DFT results

Task: estimate the LDA result for the Ru-Co-Al compound RuCoAl₂ [Cmmm, orthorhombic].
Answer: density of states within about 0.2 eV of the Fermi level 0.630 states/eV per atom

Task: estimate the rev-vdW-DF2 result for Pt3TeS5 [Cm] (-1.5% uniaxial strain along [010]).
Answer: density of states within about 0.2 eV of the Fermi level 0.085 states/eV per atom

Task: estimate the rev-vdW-DF2 result for TeSe₂ [Cmmm, orthorhombic].
Answer: density of states within about 0.2 eV of the Fermi level 0.648 states/eV per atom, mean Fermi velocity 4.254 10⁵ m/s and energy relative to the C2 structure 93.08 meV/atom

Task: estimate the optB86b-vdW result for the Nb-Mo-Pt compound NbMoPt₄ [Pmmm, orthorhombic].
Answer: density of states within about 0.2 eV of the Fermi level 0.601 states/eV per atom

Q: What does r²SCAN+SOC give for the Mg-Ir-Cu compound Mg₄IrCu [I422, tetragonal] (under 5 GPa pressure)?
A: The density of states within about 0.2 eV of the Fermi level is 0.199 states/eV per atom.

Q: What does r²SCAN+SOC give for the Hf-Mo compound Hf₂Mo [I4/mmm, tetragonal] (lattice fixed to that of Ti₂Mo)?
A: The density of states within about 0.2 eV of the Fermi level is 1.247 states/eV per atom.

Q: What does r²SCAN give for Hf₂Se₃Te [P3m1, trigonal] (-0.75% uniaxial strain parallel to [11̄00])?
A: The density of states within about 0.2 eV of the Fermi level is 0.142 states/eV per atom.

Q: What does TPSS give for ZrAuGe₂ (zirconium gold germanide) [P4/mmm, tetragonal] (remark: doubtful: the k-mesh, or the interpolation on it, may be too coarse)?
A: The density of states within about 0.2 eV of the Fermi level is 0.423 states/eV per atom.

Task: estimate the HSE result for GeMoCSn [P4̄m2, tetragonal].
Answer: density of states within about 0.2 eV of the Fermi level 0.342 states/eV per atom

Task: estimate the LDA result for YMn₂Ga₂C (yttrium manganese gallium carbide) [P4/mmm, tetragonal] (uniaxially strained by -3% along [100], zero transverse strain).
Answer: density of states within about 0.2 eV of the Fermi level 0.646 states/eV per atom, spin polarisation near the Fermi level -21.33 % and largest spin moment on one atom 1.075 μB

Q: What does LDA give for silver indium telluride (AgInTe₂) [P3m1, trigonal]?
A: The density of states within about 0.2 eV of the Fermi level is 0.193 states/eV per atom.

Task: estimate the HSE result for MgCuAl4 [C2/m].
Answer: density of states within about 0.2 eV of the Fermi level 0.284 states/eV per atom

Q: What does SG4 give for Ir2CuZn5 [I4/mmm] (remark: doubtful: the average over energy may be far from the value at the Fermi level itself, and can even change the other way)?
A: The density of states within about 0.2 eV of the Fermi level is 0.379 states/eV per atom.

Q: What does r²SCAN give for the Y-Mg-In compound Y₃Mg₂In [P4/mmm, tetragonal] (lattice fixed to that of Y₃Ag₂In)?
A: The density of states within about 0.2 eV of the Fermi level is 0.911 states/eV per atom, the Drude plasma energy (mean over directions) is 3.274 eV, the Drude plasma energy (in the basal plane) is 3.419 eV, the Drude plasma energy (along c) is 2.962 eV, the resistivity times mean free path, ρλ (mean over directions) is 16.42 10⁻¹⁶ Ω m² and the resistivity times mean free path, ρλ (in the basal plane) is 14.89 10⁻¹⁶ Ω m².

Task: estimate the r²SCAN result for T′-lanthanum cuprate.
Answer: density of states within about 0.2 eV of the Fermi level 0.107 states/eV per atom

Q: What does OFR2 give for L12 Pt3Ge [Pm-3m]?
A: The density of states within about 0.2 eV of the Fermi level is 0.376 states/eV per atom and the mean Fermi velocity is 3.275 10⁵ m/s.

Task: estimate the vdW-DF-C09 result for PbCrF₆ (lead chromium fluoride) [R3̄, rhombohedral].
Answer: density of states within about 0.2 eV of the Fermi level 0.849 states/eV per atom, spin polarisation near the Fermi level 100 % and largest spin moment on one atom 1.851 μB

Task: estimate the LDA result for YGaGe₂ (yttrium gallium germanide) [P4/mmm, tetragonal].
Answer: density of states within about 0.2 eV of the Fermi level 0.349 states/eV per atom, shear modulus (Hill average) 38.10 GPa, Young's modulus (Hill average) 99.31 GPa, elastic constant C11 123.9 GPa, elastic constant C12 63.69 GPa and elastic constant C13 66.74 GPa

Task: estimate the r²SCAN+D3(BJ)-ATM result for MnP-type platinum monogermanide ((001) in-plane biaxial strain of +1.5%).
Answer: density of states within about 0.2 eV of the Fermi level 0.223 states/eV per atom, energy relative to the unstrained cell 5.311 meV/atom and mean in-plane stress, positive in tension 3.493 GPa

Task: estimate the r²SCAN result for GeSiC [P3m1] (at 3 GPa).
Answer: density of states within about 0.2 eV of the Fermi level 0.173 states/eV per atom

Task: estimate the r²SCAN result for Ba4AuZn [P4/mmm].
Answer: density of states within about 0.2 eV of the Fermi level 1.068 states/eV per atom

Q: What does GGA-PBEsol give for YPtP (yttrium platinum phosphide) [P6̄m2, hexagonal]?
A: The density of states within about 0.2 eV of the Fermi level is 0.387 states/eV per atom and the mean Fermi velocity is 5.352 10⁵ m/s.

Q: What does r²SCAN+SOC give for SiGe4C [P3m1] (+2.25% uniaxial strain along [1-100], other dimensions held)?
A: The density of states within about 0.2 eV of the Fermi level is 0.072 states/eV per atom, the energy relative to the unstrained cell is 4.660 meV/atom and the uniaxial stress, positive in tension is 3.505 GPa.

Task: estimate the GGA-PBEsol result for the Y-Au-Al compound YAu₂Al [Fm3̄m, cubic].
Answer: density of states within about 0.2 eV of the Fermi level 0.420 states/eV per atom and mean Fermi velocity 7.899 10⁵ m/s

Q: What does r²SCAN give for SrPbP (strontium lead phosphide) [P4/nmm, tetragonal]?
A: The density of states within about 0.2 eV of the Fermi level is 0.257 states/eV per atom, the shear modulus (Hill average) is 23.14 GPa, the Young's modulus (Hill average) is 58.61 GPa, the elastic constant C11 is 69.17 GPa, the elastic constant C12 is 44.34 GPa and the elastic constant C13 is 14.65 GPa.

Task: estimate the HSE03 result for CaCuGeSi2 [I4mm].
Answer: density of states within about 0.2 eV of the Fermi level 0.182 states/eV per atom

Task: estimate the LDA (VWN) result for BaIr3B2 [P6/mmm].
Answer: density of states within about 0.2 eV of the Fermi level 0.203 states/eV per atom

Task: estimate the LDA result for the Ti-Cr compound Ti₂Cr [Cmcm, orthorhombic].
Answer: density of states within about 0.2 eV of the Fermi level 1.424 states/eV per atom

Task: estimate the HSE12s+SOC result for HfZr₃CN₃ [Amm2, orthorhombic] (remark: doubtful: the k-mesh, or the interpolation on it, may be too coarse).
Answer: density of states within about 0.2 eV of the Fermi level 0.248 states/eV per atom

Task: estimate the r²SCAN result for NiAl4Pb [P4/mmm].
Answer: density of states within about 0.2 eV of the Fermi level 0.338 states/eV per atom

Q: What does WC give for Pb5C3Ge2 [I-4m2] (remark: doubtful)?
A: The density of states within about 0.2 eV of the Fermi level is 0.155 states/eV per atom.

Task: estimate the r²SCAN+rVV10+SOC result for scandium monosilicide (ScSi) [Cmcm, orthorhombic] (lattice fixed to that of YSi).
Answer: density of states within about 0.2 eV of the Fermi level 0.560 states/eV per atom and mean Fermi velocity 4.070 10⁵ m/s